Relaxed structures from a DFT study of the reaction O-H* + Al2Me6 → O-Al2Me5* + CH4 (first ligand exchange) on hydroxylated α-Al2O3(0001), with 15.3 bridging OH per nm²

They can include metastable forms, forms that only their symmetry keeps from distorting, and reference structures, such as a clean host or a free molecule. Many lattices were held, and may come from another functional. Learned potentials proposed many of the starting structures, and made any amorphous part.

A free molecule (2 Al, 6 C and 18 H atoms), relaxed in r2SCAN+rVV10:
26
pbc="F F F"
Al -0.726 0.042 1.064
C -2.339 1.117 1.287
H -2.582 1.711 0.4
H -3.214 0.493 1.503
H -2.245 1.817 2.124
C -0.045 -1.116 2.485
H 0.204 -0.544 3.387
H 0.855 -1.672 2.203
H -0.793 -1.857 2.79
C 0.768 1.43 0.462
H 1.825 1.484 0.163
H 0.28 2.33 0.078
H 0.857 1.555 1.552
Al 0.735 -0.051 -1.06
C 2.257 -1.256 -0.834
H 2.288 -1.733 0.151
H 3.211 -0.73 -0.961
H 2.25 -2.062 -1.577
C 0.425 0.936 -2.715
H 0.288 0.262 -3.568
H -0.46 1.58 -2.67
H 1.277 1.579 -2.962
C -1.078 -1.098 -0.697
H -1.556 -1.771 0.03
H -0.603 -1.827 -1.371
H -1.881 -0.617 -1.263

A slab (51 Al, 6 C, 39 H and 84 O atoms), relaxed in r2SCAN+rVV10 with the first 35 atoms held:
180
Lattice="12.5758 0 0 -6.2879 10.891 0 0 0 27.5" pbc="T T F"
Al 0.001 0 6
Al 8.085 1.556 6
Al 3.594 3.112 6
Al -0.897 4.668 6
Al 7.187 6.224 6
Al 2.696 7.78 6
Al -1.796 9.335 6
O 11.002 0.59 6.137
O 1.299 1.069 6.137
O 3.871 1.453 6.137
O 6.511 2.146 6.137
O 9.383 2.625 6.137
O -0.621 3.009 6.137
O 2.019 3.702 6.137
O 4.892 4.181 6.137
O 7.464 4.565 6.137
O -2.472 5.258 6.137
O 0.401 5.737 6.137
O 2.972 6.121 6.137
O 5.612 6.814 6.137
O -4.091 7.293 6.137
O -1.519 7.677 6.137
O 1.121 8.369 6.137
O 3.994 8.848 6.137
O 6.565 9.233 6.137
O -3.37 9.925 6.137
O -0.498 10.404 6.137
O 2.074 10.789 6.137
Al 5.391 1.038 7.002
Al 0.899 2.594 7.002
Al 8.984 4.149 7.002
Al 4.492 5.705 7.002
Al 0.001 7.261 7.002
Al -4.491 8.817 7.002
Al 3.594 10.373 7.002
Al 2.695 0.519 7.279
Al 10.78 2.075 7.279
Al 6.289 3.631 7.279
Al 1.797 5.187 7.279
Al -2.694 6.742 7.279
Al 5.39 8.299 7.279
Al 0.899 9.854 7.279
O 4.276 0.066 8.278
O 6.788 0.559 8.276
O 9.599 0.932 8.277
O -0.215 1.622 8.278
O 2.296 2.115 8.276
O 5.107 2.488 8.277
O 7.869 3.179 8.279
O 10.38 3.671 8.275
O 0.617 4.043 8.277
O 3.377 4.734 8.279
O 5.889 5.226 8.277
O 8.7 5.6 8.278
O -1.114 6.29 8.278
O 1.398 6.782 8.276
O 4.208 7.154 8.278
O 6.97 7.846 8.279
O -3.094 8.338 8.277
O -0.283 8.711 8.277
O 2.48 9.402 8.278
O 4.991 9.894 8.276
O -4.774 10.267 8.277
Al 3.594 3.11 9.147
Al -0.897 4.667 9.148
Al 2.696 7.779 9.149
Al -1.795 9.333 9.149
Al -6.287 10.89 9.149
Al 8.087 1.555 9.15
Al 7.187 6.222 9.151
Al 5.39 1.038 9.606
Al 0.895 2.595 9.607
Al 8.981 4.15 9.607
Al 4.488 5.706 9.607
Al -0.002 7.261 9.608
Al -4.494 8.817 9.608
Al 3.592 10.373 9.608
O 8.361 0.122 10.459
O 11.188 0.477 10.462
O 1.113 0.964 10.462
O 3.868 1.676 10.457
O 6.699 2.033 10.461
O 9.197 2.521 10.463
O -0.625 3.234 10.456
O 2.206 3.588 10.467
O 4.704 4.075 10.463
O 7.461 4.789 10.46
O -2.288 5.146 10.464
O 0.212 5.631 10.459
O 2.97 6.341 10.464
O 5.796 6.7 10.466
O 8.297 7.186 10.463
O -1.522 7.901 10.459
O 1.307 8.258 10.46
O 3.807 8.741 10.46
O 6.563 9.457 10.459
O -3.185 9.813 10.464
O -0.685 10.299 10.462
Al 2.695 0.516 11.378
Al 10.782 2.074 11.384
Al 6.291 3.628 11.379
Al 1.795 5.185 11.389
Al -2.694 6.74 11.385
Al 5.391 8.297 11.386
Al 0.901 9.853 11.382
Al 12.554 0.02 11.717
Al 8.065 1.576 11.719
Al 3.576 3.127 11.712
Al -0.921 4.687 11.715
Al 7.162 6.243 11.719
Al 2.673 7.798 11.716
Al -1.818 9.354 11.718
O 5.122 2.646 12.547
O 0.625 4.211 12.548
O 6.943 0.441 12.607
H 4.828 0.6 12.635
O 9.607 1.102 12.563
O -0.421 1.542 12.618
O 2.458 1.996 12.617
H 0.33 2.163 12.637
O 7.66 3.097 12.627
O -2.038 3.554 12.609
O 3.174 4.643 12.638
O 6.038 5.106 12.607
O 8.704 5.766 12.564
O -1.32 6.208 12.625
O 1.543 6.667 12.595
H -0.563 6.82 12.644
O 4.213 7.329 12.568
O 6.763 7.765 12.622
O -2.942 8.221 12.604
H 7.517 8.38 12.645
O -0.276 8.881 12.562
O 2.272 9.32 12.622
O 5.142 9.779 12.603
H 3.027 9.935 12.646
O -4.766 10.436 12.561
O -2.217 10.878 12.625
H 8.415 3.712 12.65
H 3.926 5.264 12.652
H 7.354 0.145 13.425
H 2.883 1.666 13.415
H -1.636 3.275 13.438
H 6.442 4.81 13.427
H -2.544 7.935 13.431
H 5.531 9.499 13.437
H 9.78 1.367 13.467
H 5.314 2.867 13.459
H 0.772 4.435 13.468
H 8.87 6.024 13.471
H 1.897 6.421 13.454
H 4.352 7.628 13.468
H -0.109 9.141 13.468
H -4.602 10.69 13.469
H 3.577 3.576 14.701
H 0.821 2.884 14.931
H 3.513 6.289 14.887
H -0.073 4.325 15.43
H 4.242 2.231 15.539
H 2.077 6.995 15.642
C 4.046 3.306 15.665
C 0.702 3.61 15.743
H 5.007 3.834 15.667
C 2.916 6.309 15.807
Al 2.386 4.482 16.265
H 0.276 3.059 16.59
H 3.547 6.762 16.58
H 1.929 1.099 17.374
H 3.506 0.328 17.485
Al 3.779 2.872 17.728
C 2.891 1.137 17.898
H 6.276 2.583 18.258
H 1.493 4.879 18.255
H 5.834 4.284 18.387
C 2.482 4.417 18.395
C 5.485 3.265 18.591
H 3.131 5.197 18.803
H 2.694 0.873 18.944
H 2.266 3.708 19.208
H 5.422 3.16 19.68

A slab (51 Al, 6 C, 39 H and 84 O atoms), relaxed in r2SCAN+rVV10 with the first 35 atoms held:
180
Lattice="12.5758 0 0 -6.2879 10.891 0 0 0 27.5" pbc="T T F"
Al 0.001 0 6
Al 8.085 1.556 6
Al 3.594 3.112 6
Al -0.897 4.668 6
Al 7.187 6.224 6
Al 2.696 7.78 6
Al -1.796 9.335 6
O 11.002 0.59 6.137
O 1.299 1.069 6.137
O 3.871 1.453 6.137
O 6.511 2.146 6.137
O 9.383 2.625 6.137
O -0.621 3.009 6.137
O 2.019 3.702 6.137
O 4.892 4.181 6.137
O 7.464 4.565 6.137
O -2.472 5.258 6.137
O 0.401 5.737 6.137
O 2.972 6.121 6.137
O 5.612 6.814 6.137
O -4.091 7.293 6.137
O -1.519 7.677 6.137
O 1.121 8.369 6.137
O 3.994 8.848 6.137
O 6.565 9.233 6.137
O -3.37 9.925 6.137
O -0.498 10.404 6.137
O 2.074 10.789 6.137
Al 5.391 1.038 7.002
Al 0.899 2.594 7.002
Al 8.984 4.149 7.002
Al 4.492 5.705 7.002
Al 0.001 7.261 7.002
Al -4.491 8.817 7.002
Al 3.594 10.373 7.002
Al 2.695 0.517 7.28
Al 10.78 2.074 7.28
Al 6.291 3.63 7.278
Al 1.797 5.187 7.279
Al -2.695 6.743 7.278
Al 5.391 8.299 7.28
Al 0.899 9.855 7.279
O 4.277 0.069 8.278
O 6.788 0.558 8.274
O 9.599 0.93 8.276
O -0.215 1.624 8.279
O 2.295 2.122 8.285
O 5.109 2.492 8.279
O 7.871 3.176 8.275
O 10.382 3.669 8.274
O 0.62 4.044 8.283
O 3.378 4.731 8.285
O 5.884 5.223 8.28
O 8.7 5.598 8.272
O -1.115 6.292 8.273
O 1.4 6.781 8.277
O 4.205 7.152 8.28
O 6.969 7.845 8.276
O -3.094 8.339 8.274
O -0.284 8.712 8.276
O 2.481 9.402 8.277
O 4.991 9.893 8.278
O -4.775 10.268 8.275
Al 8.089 1.553 9.149
Al 3.6 3.11 9.147
Al -0.903 4.668 9.143
Al 7.19 6.221 9.148
Al 2.694 7.781 9.148
Al 0.002 0 9.153
Al -1.799 9.335 9.152
Al 5.393 1.033 9.607
Al 0.898 2.595 9.615
Al 8.98 4.146 9.607
Al 4.493 5.706 9.608
Al -0.009 7.273 9.601
Al -4.495 8.815 9.608
Al 3.594 10.371 9.61
O 3.864 1.678 10.446
O 7.456 4.785 10.445
O 0.197 5.633 10.44
O 8.361 0.116 10.46
O 11.187 0.476 10.466
O 1.111 0.96 10.457
O 6.702 2.032 10.453
O 9.202 2.515 10.46
O -0.616 3.235 10.468
O 2.211 3.617 10.503
O 4.691 4.08 10.496
O -2.288 5.141 10.455
O 2.976 6.321 10.478
O 5.797 6.701 10.46
O 8.297 7.183 10.453
O -1.524 7.9 10.458
O 1.312 8.256 10.452
O 3.81 8.732 10.462
O 6.564 9.456 10.46
O -3.185 9.811 10.457
O -0.683 10.295 10.462
Al 1.745 5.21 11.348
Al 2.694 0.506 11.386
Al 10.782 2.069 11.395
Al 6.306 3.626 11.384
Al -2.698 6.737 11.39
Al 5.399 8.293 11.391
Al 0.901 9.848 11.392
Al 12.555 0.016 11.723
Al 8.069 1.569 11.715
Al 3.593 3.095 11.712
Al -0.931 4.682 11.709
Al 7.171 6.242 11.712
Al 2.686 7.8 11.716
Al -1.819 9.348 11.722
O 2.431 2.004 12.549
O 5.136 2.634 12.538
O 8.709 5.762 12.536
O 1.553 6.654 12.54
O 6.935 0.444 12.598
H 4.818 0.592 12.638
O 9.605 1.099 12.568
O -0.421 1.54 12.622
O 7.666 3.096 12.607
O -2.042 3.554 12.606
H 8.417 3.716 12.646
O 0.63 4.253 12.588
O 6.035 5.11 12.579
O -1.319 6.207 12.61
H -0.582 6.844 12.624
O 4.218 7.31 12.57
O 6.764 7.759 12.62
O -2.954 8.22 12.591
O -0.276 8.873 12.564
O 2.27 9.31 12.624
O 5.139 9.772 12.602
O -4.768 10.437 12.564
O -2.225 10.871 12.613
H 0.338 2.149 12.651
H 4.042 5.228 12.683
H 7.523 8.368 12.651
H 3.017 9.934 12.663
O 3.277 4.614 12.823
H -1.669 3.282 13.449
H 6.382 4.858 13.439
H 5.513 9.505 13.446
H 7.279 0.198 13.461
H 9.753 1.344 13.482
H 2.663 1.795 13.459
H 5.387 2.665 13.461
H 0.653 4.646 13.467
H 8.864 5.915 13.473
H 1.74 6.479 13.47
H 4.365 7.584 13.477
H -2.637 7.943 13.455
H -0.116 9.122 13.476
H -4.58 10.658 13.477
Al 3.074 4.503 14.715
H 7.343 2.274 14.964
H 1.52 2.392 15.089
H 5.515 4.011 15.098
H 8.992 4.896 15.115
H 3.221 1.899 15.244
H 0.746 5.846 15.175
H 5.36 5.808 15.234
H 7.82 6.238 15.197
H 2.114 6.949 15.295
C 2.516 2.729 15.401
C 1.819 5.895 15.405
C 4.906 4.845 15.475
C 8.313 5.448 15.779
C 7.144 2.325 16.043
H 6.237 1.744 16.252
H 7.969 1.803 16.546
H 2.465 2.841 16.493
H 1.875 5.702 16.486
H 8.937 5.958 16.522
H 4.75 4.75 16.557
Al 7.042 4.202 16.654
C 6.517 4.578 18.507
H 6.17 5.608 18.648
H 5.725 3.914 18.875
H 7.371 4.446 19.183

A slab (51 Al, 6 C, 39 H and 84 O atoms), relaxed in r2SCAN+rVV10 with the first 35 atoms held:
180
Lattice="12.5758 0 0 -6.2879 10.891 0 0 0 27.5" pbc="T T F"
Al 0.001 0 6
Al 8.085 1.556 6
Al 3.594 3.112 6
Al -0.897 4.668 6
Al 7.187 6.224 6
Al 2.696 7.78 6
Al -1.796 9.335 6
O 11.002 0.59 6.137
O 1.299 1.069 6.137
O 3.871 1.453 6.137
O 6.511 2.146 6.137
O 9.383 2.625 6.137
O -0.621 3.009 6.137
O 2.019 3.702 6.137
O 4.892 4.181 6.137
O 7.464 4.565 6.137
O -2.472 5.258 6.137
O 0.401 5.737 6.137
O 2.972 6.121 6.137
O 5.612 6.814 6.137
O -4.091 7.293 6.137
O -1.519 7.677 6.137
O 1.121 8.369 6.137
O 3.994 8.848 6.137
O 6.565 9.233 6.137
O -3.37 9.925 6.137
O -0.498 10.404 6.137
O 2.074 10.789 6.137
Al 5.391 1.038 7.002
Al 0.899 2.594 7.002
Al 8.984 4.149 7.002
Al 4.492 5.705 7.002
Al 0.001 7.261 7.002
Al -4.491 8.817 7.002
Al 3.594 10.373 7.002
Al 2.696 0.52 7.279
Al 10.78 2.075 7.278
Al 6.288 3.631 7.28
Al 1.797 5.186 7.28
Al -2.696 6.741 7.279
Al 5.392 8.299 7.279
Al 0.899 9.857 7.279
O 4.28 0.066 8.281
O 6.788 0.558 8.278
O 9.599 0.933 8.275
O -0.213 1.625 8.277
O 2.298 2.115 8.273
O 5.107 2.486 8.278
O 7.868 3.177 8.277
O 10.379 3.67 8.274
O 0.615 4.05 8.28
O 3.375 4.738 8.286
O 5.886 5.226 8.271
O 8.699 5.598 8.275
O -1.111 6.29 8.282
O 1.398 6.785 8.282
O 4.202 7.152 8.28
O 6.971 7.847 8.273
O -3.09 8.337 8.275
O -0.28 8.71 8.284
O 2.476 9.403 8.28
O 4.993 9.897 8.273
O -4.77 10.267 8.274
Al 7.184 6.221 9.145
Al 2.695 7.785 9.145
Al -1.798 9.334 9.149
Al 0.008 0.001 9.151
Al 8.086 1.558 9.151
Al 3.597 3.105 9.153
Al -0.903 4.663 9.15
Al 5.389 1.036 9.613
Al 0.894 2.59 9.606
Al 8.975 4.15 9.61
Al 4.488 5.704 9.609
Al -0.006 7.266 9.605
Al -4.489 8.819 9.605
Al 3.603 10.384 9.603
O 5.797 6.704 10.445
O 8.292 7.182 10.449
O 3.82 8.743 10.442
O 6.572 9.465 10.449
O 8.368 0.126 10.453
O 11.194 0.487 10.456
O 1.119 0.964 10.46
O 3.873 1.676 10.466
O 6.695 2.03 10.466
O 9.197 2.521 10.462
O -0.621 3.244 10.453
O 2.208 3.583 10.452
O 4.701 4.074 10.463
O 7.451 4.785 10.451
O -2.285 5.147 10.458
O 0.219 5.658 10.485
O 2.952 6.351 10.49
O -1.523 7.892 10.471
O 1.309 8.249 10.492
O -3.177 9.813 10.458
O -0.673 10.287 10.47
Al 2.704 0.516 11.399
Al 10.785 2.081 11.39
Al 6.286 3.626 11.396
Al 1.797 5.155 11.359
Al -2.729 6.728 11.384
Al 5.421 8.311 11.377
Al 0.924 9.867 11.371
Al -0.015 0.029 11.721
Al 8.066 1.58 11.723
Al 3.573 3.141 11.727
Al -0.92 4.696 11.723
Al 7.144 6.234 11.711
Al 2.748 7.821 11.708
Al -1.812 9.342 11.71
O 0.635 4.274 12.533
O 8.676 5.753 12.541
O 4.263 7.323 12.521
O 6.937 0.425 12.596
O 9.607 1.104 12.561
O -0.419 1.552 12.614
O 2.446 2.008 12.601
O 5.105 2.663 12.575
O 7.651 3.092 12.62
O -2.038 3.558 12.6
O 3.148 4.694 12.595
O 6.014 5.11 12.589
H 3.912 5.299 12.616
O 6.774 7.768 12.593
O -2.96 8.228 12.578
H 7.535 8.375 12.625
O -0.251 8.815 12.581
O 2.302 9.338 12.595
O 5.139 9.788 12.577
H 3.044 9.969 12.635
O -4.762 10.445 12.559
O -2.201 10.858 12.622
H 4.831 0.594 12.655
H 0.34 2.16 12.651
H 8.394 3.719 12.659
O -1.407 6.179 12.65
H 0.813 7.415 12.701
O 1.581 6.801 12.815
H -0.807 6.921 12.771
H 7.3 0.165 13.448
H -1.67 3.296 13.45
H 4.445 7.506 13.442
H 9.782 1.338 13.474
H 2.784 1.75 13.463
H 5.29 2.907 13.483
H 0.827 4.446 13.464
H 6.359 4.887 13.461
H 8.862 5.901 13.47
H -2.725 8.001 13.481
H -0.146 9.122 13.49
H 5.446 9.564 13.463
H -4.624 10.646 13.486
Al 1.677 6.595 14.72
H 7.068 6.184 14.81
H 4.248 6.174 14.938
H 6.656 8.99 14.878
H 1.589 3.942 15.149
H -0.53 7.99 15.192
H 0.896 9.065 15.155
H -0.045 4.639 15.261
H 3.803 7.927 15.267
C 1.024 4.847 15.405
C 3.552 6.87 15.414
C 0.54 8.061 15.43
H 5.301 9.811 15.703
H 6.351 4.904 15.828
C 6.811 5.901 15.838
C 6.143 9.12 15.841
H 7.754 5.803 16.392
H 1.143 4.964 16.492
H 3.42 6.643 16.479
H 0.591 8.027 16.526
H 6.85 9.64 16.5
Al 5.676 7.341 16.581
C 5.08 7.239 18.449
H 4.701 6.249 18.728
H 4.292 7.964 18.683
H 5.911 7.457 19.131

A slab (51 Al, 6 C, 39 H and 84 O atoms), relaxed in r2SCAN+rVV10 with the first 35 atoms held:
180
Lattice="12.5758 0 0 -6.2879 10.891 0 0 0 27.5" pbc="T T F"
Al 0.001 0 6
Al 8.085 1.556 6
Al 3.594 3.112 6
Al -0.897 4.668 6
Al 7.187 6.224 6
Al 2.696 7.78 6
Al -1.796 9.335 6
O 11.002 0.59 6.137
O 1.299 1.069 6.137
O 3.871 1.453 6.137
O 6.511 2.146 6.137
O 9.383 2.625 6.137
O -0.621 3.009 6.137
O 2.019 3.702 6.137
O 4.892 4.181 6.137
O 7.464 4.565 6.137
O -2.472 5.258 6.137
O 0.401 5.737 6.137
O 2.972 6.121 6.137
O 5.612 6.814 6.137
O -4.091 7.293 6.137
O -1.519 7.677 6.137
O 1.121 8.369 6.137
O 3.994 8.848 6.137
O 6.565 9.233 6.137
O -3.37 9.925 6.137
O -0.498 10.404 6.137
O 2.074 10.789 6.137
Al 5.391 1.038 7.002
Al 0.899 2.594 7.002
Al 8.984 4.149 7.002
Al 4.492 5.705 7.002
Al 0.001 7.261 7.002
Al -4.491 8.817 7.002
Al 3.594 10.373 7.002
Al 2.695 0.518 7.281
Al 10.78 2.073 7.278
Al 6.29 3.63 7.279
Al 1.798 5.189 7.279
Al -2.696 6.743 7.277
Al 5.39 8.299 7.279
Al 0.9 9.855 7.278
O 4.276 0.069 8.281
O 6.787 0.557 8.276
O 9.598 0.93 8.275
O -0.211 1.623 8.275
O 2.297 2.122 8.288
O 5.109 2.49 8.284
O 7.868 3.176 8.279
O 10.378 3.669 8.27
O 0.622 4.046 8.283
O 3.38 4.73 8.286
O 5.887 5.221 8.28
O 8.698 5.597 8.275
O -1.117 6.291 8.27
O 1.401 6.783 8.278
O 4.208 7.151 8.278
O 6.971 7.845 8.276
O -3.094 8.339 8.274
O -0.284 8.712 8.278
O 2.476 9.401 8.277
O 4.992 9.894 8.272
O -4.772 10.269 8.276
Al 0.002 0 9.148
Al -0.907 4.665 9.136
Al 7.189 6.222 9.149
Al 8.088 1.55 9.151
Al 3.601 3.11 9.157
Al 2.7 7.784 9.159
Al -1.8 9.335 9.152
Al 5.391 1.03 9.61
Al 0.899 2.596 9.613
Al 8.976 4.144 9.607
Al 4.497 5.703 9.606
Al -0.011 7.275 9.596
Al -4.492 8.816 9.607
Al 3.593 10.369 9.608
O -0.631 3.232 10.44
O 0.192 5.642 10.436
O 3.801 8.736 10.449
O 6.565 9.462 10.448
O 8.361 0.113 10.46
O 11.191 0.48 10.452
O 1.119 0.97 10.466
O 3.865 1.677 10.464
O 6.7 2.025 10.461
O 9.195 2.513 10.46
O 2.221 3.613 10.502
O 4.698 4.079 10.499
O 7.456 4.783 10.46
O -2.292 5.141 10.456
O 2.978 6.323 10.465
O 5.801 6.698 10.456
O 8.301 7.181 10.456
O -1.527 7.897 10.454
O 1.309 8.235 10.473
O -3.183 9.81 10.463
O -0.68 10.291 10.463
Al 1.739 5.23 11.316
Al 2.698 0.504 11.395
Al 10.781 2.067 11.382
Al 6.306 3.615 11.382
Al -2.693 6.735 11.389
Al 5.396 8.308 11.37
Al 0.91 9.837 11.389
Al 12.556 0.023 11.717
Al 8.067 1.562 11.723
Al 3.583 3.098 11.734
Al -0.928 4.674 11.698
Al 7.165 6.245 11.714
Al -1.809 9.342 11.72
Al 2.666 7.757 11.75
O 5.14 2.626 12.548
O 0.645 4.192 12.49
O 4.256 7.353 12.537
O -0.262 8.853 12.547
O 6.944 0.426 12.606
H 4.837 0.579 12.643
O 9.61 1.096 12.557
O -0.424 1.544 12.615
O 2.455 1.996 12.623
H 0.328 2.161 12.639
O 7.663 3.091 12.618
O -2.041 3.552 12.597
O 6.031 5.106 12.613
O 8.705 5.759 12.552
O -1.308 6.192 12.613
H -0.561 6.816 12.648
O 6.77 7.768 12.598
O -2.939 8.213 12.599
H 7.527 8.379 12.635
O 2.279 9.301 12.625
O 5.134 9.791 12.582
H 3.046 9.902 12.634
O -4.767 10.435 12.556
O -2.213 10.865 12.621
H 8.42 3.702 12.651
H 4.232 5.076 12.706
O 1.701 6.548 12.688
O 3.359 4.613 12.829
H 7.32 0.136 13.442
H -1.678 3.276 13.444
H 0.675 4.389 13.437
H 4.414 7.704 13.414
H 9.793 1.314 13.472
H 2.825 1.691 13.457
H 5.348 2.796 13.467
H 6.425 4.835 13.45
H 8.873 5.946 13.477
H -2.584 7.941 13.45
H -0.088 9.047 13.47
H 5.465 9.576 13.461
H -4.624 10.625 13.484
Al 2.445 5.692 14.046
H 4.801 6.339 14.767
H 7.327 6.164 14.925
H 6.635 8.972 14.872
H 1.286 8.696 15.022
H 0.119 4.842 15.124
H 0 7.483 15.221
C 1.202 4.733 15.279
C 3.837 6.488 15.268
H 1.403 3.656 15.354
H 3.604 7.546 15.436
H 5.15 9.659 15.59
C 0.476 8.355 15.672
C 6.058 9.077 15.8
H -0.26 9.151 15.808
C 7.097 5.957 15.979
H 6.78 4.91 16.062
H 3.771 5.93 16.206
H 1.381 5.141 16.282
H 8.042 6.043 16.53
H 6.66 9.697 16.477
Al 5.757 7.282 16.576
H 0.882 8.083 16.646
C 4.981 7.153 18.374
H 4.061 7.741 18.478
H 4.74 6.124 18.664
H 5.679 7.534 19.13

A slab (51 Al, 6 C, 39 H and 84 O atoms), relaxed in r2SCAN+rVV10 with the first 35 atoms held:
180
Lattice="12.5758 0 0 -6.2879 10.891 0 0 0 27.5" pbc="T T F"
Al 0.001 0 6
Al 8.085 1.556 6
Al 3.594 3.112 6
Al -0.897 4.668 6
Al 7.187 6.224 6
Al 2.696 7.78 6
Al -1.796 9.335 6
O 11.002 0.59 6.137
O 1.299 1.069 6.137
O 3.871 1.453 6.137
O 6.511 2.146 6.137
O 9.383 2.625 6.137
O -0.621 3.009 6.137
O 2.019 3.702 6.137
O 4.892 4.181 6.137
O 7.464 4.565 6.137
O -2.472 5.258 6.137
O 0.401 5.737 6.137
O 2.972 6.121 6.137
O 5.612 6.814 6.137
O -4.091 7.293 6.137
O -1.519 7.677 6.137
O 1.121 8.369 6.137
O 3.994 8.848 6.137
O 6.565 9.233 6.137
O -3.37 9.925 6.137
O -0.498 10.404 6.137
O 2.074 10.789 6.137
Al 5.391 1.038 7.002
Al 0.899 2.594 7.002
Al 8.984 4.149 7.002
Al 4.492 5.705 7.002
Al 0.001 7.261 7.002
Al -4.491 8.817 7.002
Al 3.594 10.373 7.002
Al 2.695 0.519 7.279
Al 10.78 2.075 7.279
Al 6.289 3.631 7.279
Al 1.797 5.187 7.279
Al -2.694 6.743 7.279
Al 5.39 8.299 7.279
Al 0.899 9.854 7.279
O 4.276 0.067 8.279
O 6.788 0.559 8.277
O 9.599 0.932 8.278
O -0.215 1.622 8.28
O 2.296 2.115 8.277
O 5.108 2.488 8.278
O 7.87 3.178 8.279
O 10.381 3.671 8.277
O 0.616 4.043 8.278
O 3.377 4.733 8.28
O 5.889 5.226 8.276
O 8.7 5.599 8.276
O -1.114 6.29 8.279
O 1.397 6.782 8.276
O 4.209 7.155 8.277
O 6.97 7.846 8.28
O -3.094 8.339 8.277
O -0.283 8.712 8.277
O 2.479 9.402 8.278
O 4.991 9.894 8.277
O -4.774 10.267 8.278
Al 8.087 1.554 9.149
Al 3.594 3.11 9.15
Al -0.896 4.666 9.15
Al 7.188 6.222 9.148
Al 2.695 7.778 9.149
Al -1.795 9.334 9.15
Al -6.287 10.889 9.152
Al 5.388 1.038 9.607
Al 0.896 2.593 9.609
Al 8.982 4.149 9.606
Al 4.487 5.707 9.606
Al -0.002 7.261 9.607
Al -4.494 8.819 9.608
Al 3.592 10.372 9.607
O 8.361 0.121 10.46
O 11.187 0.476 10.466
O 1.111 0.964 10.465
O 3.868 1.679 10.459
O 6.698 2.033 10.463
O 9.196 2.519 10.464
O -0.623 3.233 10.461
O 2.203 3.589 10.469
O 4.706 4.077 10.462
O 7.464 4.788 10.458
O -2.288 5.145 10.463
O 0.212 5.63 10.461
O 2.966 6.343 10.458
O 5.797 6.698 10.465
O 8.298 7.187 10.461
O -1.52 7.902 10.46
O 1.305 8.258 10.461
O 3.805 8.741 10.46
O 6.563 9.456 10.461
O -3.186 9.814 10.465
O -0.685 10.3 10.462
Al 2.696 0.52 11.384
Al 10.782 2.072 11.384
Al 6.291 3.629 11.376
Al 1.793 5.184 11.389
Al -2.692 6.742 11.382
Al 5.389 8.295 11.384
Al 0.9 9.851 11.383
Al 12.553 0.016 11.723
Al 8.064 1.573 11.717
Al 3.576 3.133 11.716
Al -0.922 4.687 11.716
Al 7.168 6.245 11.714
Al 2.672 7.797 11.715
Al -1.819 9.357 11.718
O 6.942 0.441 12.608
H 4.824 0.603 12.64
O 9.605 1.098 12.563
O -0.425 1.539 12.627
O 2.453 2.003 12.61
O 5.12 2.653 12.552
O 7.667 3.097 12.627
O -2.047 3.553 12.604
H 8.43 3.702 12.639
O 0.616 4.217 12.573
O 3.18 4.661 12.619
O 6.062 5.105 12.619
H 3.914 5.302 12.605
O 8.708 5.768 12.563
O -1.322 6.21 12.62
O 1.54 6.67 12.595
H -0.565 6.823 12.639
O 4.213 7.314 12.553
O 6.763 7.763 12.619
O -2.941 8.222 12.605
H 7.514 8.383 12.645
O -0.278 8.882 12.563
O 2.273 9.318 12.624
O 5.138 9.773 12.604
H 3.031 9.93 12.642
O -4.766 10.436 12.563
O -2.219 10.879 12.624
H 0.328 2.156 12.654
H 7.351 0.146 13.427
H 2.857 1.704 13.429
H -1.646 3.27 13.431
H 6.537 4.779 13.39
H -2.54 7.933 13.429
H 5.503 9.487 13.447
H 9.778 1.357 13.469
H 5.292 2.894 13.464
H 0.742 4.511 13.478
H 8.876 6.037 13.467
H 1.883 6.412 13.455
H 4.372 7.575 13.462
H -0.114 9.149 13.469
H -4.602 10.687 13.473
H 4.81 4.599 14.701
H 2.152 4.843 14.921
H 5.624 7.336 14.969
H 4.144 8.231 15.382
H 6.061 3.759 15.518
H 4.379 3.219 15.696
C 5.025 4.103 15.662
H 1.459 6.239 15.778
C 4.869 7.49 15.751
C 2.125 5.375 15.881
Al 3.976 5.834 16.318
H 1.665 4.698 16.609
H 5.392 7.971 16.586
H 7.387 6.235 17.081
H 8.161 4.658 17.209
Al 5.65 4.408 17.666
C 7.391 5.301 17.653
H 6.014 1.927 18.223
H 3.687 6.7 18.339
H 4.318 2.346 18.449
C 4.147 5.705 18.439
C 5.341 2.714 18.582
H 7.74 5.546 18.663
H 3.383 5.054 18.872
H 4.897 5.901 19.22
H 5.512 2.799 19.662
